Task: estimate the r²SCAN+D4 result for trigonal GaTeCl (space group P3m1).
Answer: exfoliation energy 15.2 meV/Å²